| Crystal | Theory | Inverse screening length [Å⁻¹] |
|---|---|---|
| chalcopyrite CdSiAs$_2$ | a fit to the RPA's screening (on r2SCAN's bands) | 1.20 |